Computed values

Calculations on C5H4F2OS2 [C2/c] (biaxially strained by +1.5% in the (100) plane, cell otherwise fixed) with r²SCAN+D3(BJ) yield a calculated smallest direct gap of 3.594 eV.
With RS-DDH, we obtain for CH4N2O [P21212] a calculated bandgap energy of 8.95 eV.